AlB2-type B₂V (space group P6/mmm)
functional: RPBE
remark: not checked against measurements
spin-summed Fermi surface area: 41.9 Å⁻²
Fermi velocity averaged over the Fermi surface: 5.21 ×10⁵ m/s
density of states at the Fermi level: 0.443 states/(eV atom)

Mo (space group Im-3m), bound vacancy–sulfur pair, equilibrated vacancies, P_H₂S = P_H₂ = 1 bar, provided no compound phase forms
functional: r2SCAN
remark: not checked against measurements
common logarithm of the equilibrium S-to-host atom ratio in solid solution at 100 °C: -22.2
common logarithm of the equilibrium S-to-host atom ratio in solid solution at 400 °C: -12.7
common logarithm of the equilibrium S-to-host atom ratio in solid solution at 800 °C: -8.2

CsCl-type LiPd (space group Pm-3m)
functional: r2SCAN + Boltzmann transport with electron-phonon scattering
remark: this method missed its lab check
resistivity due to electron-phonon scattering at 295 K: 2.66 μΩ-cm
electron mean free path λ at 295 K, from the ρλ product and the phonon-limited resistivity: 38.6 nm

the gas-phase reaction BBr3(thf) → BBr3 + THF, thf: tetrahydrofuran
functional: CCSD(T)//PBE0-D3(BJ)
DH_298 (bond dissociation enthalpy): 86.6 kJ mol⁻¹

Mg4Rh7As6 (space group Im-3m), r2SCAN structure
functional: r2SCAN + Boltzmann transport with a constant relaxation time
remark: this method missed its lab check on Hall coefficients for a constant mean free path
295 K ordinary Hall coeff. (low field, − for electrons, + for holes): 3.95 ×10⁻¹⁰ m³/C

Au (space group Fm-3m), Ge substituting for Au at an intrinsic stacking fault (ISF) on (111), vs. its position in the bulk host
functional: PBEsol on rescaled r2SCAN geometries (VASP)
remark: not checked against measurements
site energy ΔE in a hexagonal (ABA) stacking environment, 1.2 Å from the central plane of the planar defect: -0.079 eV
E_site at d = 3.6 Å from the fault center (cubic layer): -0.043 eV

clean NiSi(010) surface (indexed in Pnma with b as the shortest axis), C atom (in C3NiO3; bonded to O and Ni; one of 2 alike) of reacted Ni(CO)4 (split into C3NiO3 (on Ni and Si) and CO (on Ni)), θ = 0.89 nm⁻²
functional: r2SCAN on r2SCAN+rVV10 geometries
remark: the thin slab distorts; the surface is metastable, as it has a lower form; other products may be lower
net Bader charge of the carbon atom in the ground state: 0.99 e
Bader charge on C in the core-hole state, including the charge of the hole: 0.32 e
extra electrons in the adsorbate's Bader volumes with the core hole relative to the ground state (overestimate of charge transfer): 0.98

Si (001) (2×1 phase, H-capped elsewhere), band of the bend of GeH bonded to Ge and two Si (4 modes per cell) at the reacting site after the step Cl* + H* → HCl(g) (with one atom from each of two neighbouring top atoms that aren't dimerised (GeH-Cl and GeH-H); each site atom also has an outer H), simulation cell of 2.4 nm²
functional: r2SCAN+rVV10
remark: not checked against measurements; this method's intensities are noisy on Si and Ge, and weak ones by twofold or more; the product may have lower forms
surface-normal component of the infrared intensity per cell: 0.3 km/mol

Si-terminated HfSi(210) slab with Si₃H₈ adsorbed (bulk axes b < c < a)
functional: rev-vdW-DF2
remark: this method missed its lab check on binding energies; an adsorbate has partly split
harmonic-oscillator adsorption free energy at 10 Pa, 200 °C: -1.07 eV
harmonic-oscillator adsorption free energy at 10 Pa, 300 °C: -0.75 eV
harmonic-oscillator adsorption free energy at 10 Pa, 400 °C: -0.44 eV

the gas-phase ion-pair formation e⁻ + TaO → Ta⁺ + O⁻ + e⁻
functional: B2GP-PLYP-D3(BJ)//ωB97X-D3(BJ)
remark: not checked against measurements; an atom's spin-orbit lowering may be too small
thermochemical threshold at 0 K: 14.30 eV

aqueous cleavage of the Si-Si bond of SiH3-SiH3 (a cluster model of silicon) by F⁻, 3 added explicit waters, c(etchant) = 1 mol/L, along the associative path
functional: r2SCAN-D4/SMD//B3LYP-D4
remark: this method missed its lab check; no saddle was found, so a constrained structure stands in for it; in ωB97M-V/SMD it lies below a neighboring minimum, so is no barrier from that side
ΔG(separated reactants → TS2) for Si–Si bond cleavage at 25 °C: 86.4 kJ mol⁻¹

free-standing (100) slab of antipolar orthorhombic (Pbca) Hf₀.₅Zr₀.₅O₂ with 6 cation layers, indexed using lattice parameters 10.0, 5.2 and 5.1 Å, alternating planes of hafnium and zirconium, uptake of 3 H₂O per 27 Å² cell on each face
functional: one-shot HSE06 on r2SCAN+rVV10 orbitals and geometries
remark: not checked against measurements; some molecules are loosely bound and turn easily; sensitive to the arrangement of H; the k-mesh can miss a band edge
electron affinity from the bulk band edge for the surface with the higher vacuum level: 2.92 eV
electron affinity measured from the bulk EC to the lower of the two surface vacuum levels: 1.54 eV

aqueous GeH3-H, before any attack on the bond shown by the dash
functional: B3LYP-D4/C-PCM
Ge(central)–H(leaving) bond length: 1.539 angstrom

bare amorphous Al2O3, MoF6 adsorbed, 1.11 nm² cell, gas at 10 Pa
functional: transition-state theory on optB88-vdW//r2SCAN+rVV10
remark: not checked against measurements; one patch of a glass that a learned potential made; the adsorbed molecule has a nearly broken bond
common logarithm of the fraction of sites occupied by the intact molecule at equilibrium at 250 °C, disregarding reactions: 0.0

heavily doped GaAs (F-43m) with 3.7% substitution of As by Te ([Te] = 8.1×10²⁰ cm⁻³), neutral dopants in a periodic supercell, undoped r2SCAN lattice parameters
functional: r2SCAN
remark: rough, as the carriers share unlike valleys
mean normal strain (εxx + εyy + εzz)/3 on freeing the cell: 0.570 %
lattice strain Δa/a0 normalised by the number of dopant atoms per unit volume: 7.00 Å³

wurtzite GaN with Sc on 20.8% of the cation sites, stress-free, one quasi-random Ga38Sc10N48 cell, uniform polarization reversal through the layered hexagonal structure
functional: HSE06 on r2SCAN+rVV10 geometries
remark: not checked against measurements
barrier height for polarization switching: 310.9 meV per formula unit

gas-phase reaction SiH3Me + NH3 → SiH2Me(NH2) + H2
functional: CCSD(T)//PBE0-D3(BJ)
ΔH(298 K) of reaction: -37.6 kJ mol⁻¹

the reactant complex of the gas-phase ligand exchange MoO2Br2 + Al(CH3)2Cl → MoO2BrCl + Al(CH3)2Br, singlet
functional: ωB97X-D3(BJ)
S − S(separated reactants) at 298 K and 1 bar: -186.3 J/(mol K)
O–Al bond length (additional bond between the reactants): 1.92 angstrom
bond order (Mayer) of the additional O···Al bonding interaction between the reactants: 0.51
sum of Hirshfeld charges on the atoms of the first reactant: 0.11 e

Li–Xe pair (neutral atoms, isolated), ΔE = E_pair − ΣE_atom, lowest electronic state identified
functional: scalar-relativistic CCSD(T)
remark: not checked against measurements
energy relative to the separated atoms at R = 0.15 Å: 5451.2 eV
energy relative to the separated atoms at R = 0.2 Å: 3237.3 eV
energy relative to the separated atoms at R = 0.25 Å: 2056.3 eV
energy relative to the separated atoms at R = 0.3 Å: 1366.8 eV
energy relative to the separated atoms at R = 0.35 Å: 951.0 eV
energy relative to the separated atoms at R = 0.4 Å: 690.4 eV

3C-SiC (F-43m) with Bi on 3.7% of the C sites (1.8×10²¹ cm⁻³), periodic array of neutral dopants, at the undoped r2SCAN lattice, no spin-orbit coupling
functional: TASK on r2SCAN geometries
remark: not checked against measurements
Fermi energy measured from the bottom of the conduction band for rigid filling of the undoped host bands with as many electrons: 0.761 eV
density of states at the Fermi energy for a rigid-band model of the pristine host with equal electron density: 4e+21 per eV per cm³

the gas-phase reaction AuMe3(NH3) → AuMe3 + NH3
functional: ωB97M(2)//PBE0-D3(BJ)
remark: this method missed its lab check
DH_298 (bond dissociation enthalpy): 117.2 kJ mol⁻¹

the aqueous equilibrium [Sn(OH)5(H2O)]⁻ ⇌ [Sn(OH)6]²⁻ + H⁺
functional: ωB97M-V/SMD//B3LYP-D4 with no outer waters and a literature proton hydration energy
remark: this method missed its lab check; the method's mean absolute error on like measurements is 4.1 log units
negative base-10 logarithm of the acid dissociation constant at 25 °C: 10.2
standard free energy of reaction (ΔG°_r, 25 °C): 58.1 kJ mol⁻¹

clean (100) surface of germanium with p(2×2) ordering of buckled dimers, surface Ge atom (bonded to 3 Ge, and to Cl of the adsorbate; 0.5 Å below the adsorbate-free surface's top heavy atom) beside reacted SiHCl3 (split into Cl2HSi (on Ge) and Cl (on Ge)), θ = 0.78 nm⁻²
functional: r2SCAN on r2SCAN+rVV10 geometries
remark: other products may be lower
net Bader charge of the germanium atom in the ground state: 0.44 e
Bader charge on Ge in the core-hole state, including the charge of the hole: 0.18 e

O2 on S's site in free-standing monolayer 1T-SnS2
functional: rev-vdW-DF2
remark: not checked against measurements
neutral-defect formation energy versus O₂(g) and α-S: -2.52 eV